First-principles data

## fluorinated MgO(111), with 13.1 bridging F per nm², after adsorbing 2.2 HF per nm², 0.92 nm² cell
r2SCAN+rVV10 results
remark: from a provisional projection
mean ICOHP per F-H bond, added F with 1 H neighbors: -9.34 eV
ICOBI_avg (F–H) for added F with 1 F–H bonds: 0.66